{"formula": "InGaZnO4 (amorphous)", "case": "O atom (bonded to 2 Ga and 1 Zn; 3.14 Å from the defect) at an O vacancy holding one H (charge +1; as H on metal; the missing O was bonded to 1 Ga and 2 Zn; nearest metals Zn at 1.8 Å, Zn at 2.6 Å, Ga at 3.5 Å, Zn at 3.6 Å and Zn at 3.6 Å)", "xc": "LAK on r2SCAN geometries", "remark": "such values missed their lab check; a learned potential made the glass; includes a lasting rearrangement of the glass", "C_Q (e²qQ/h) of ¹⁷O [MHz]": 4.31}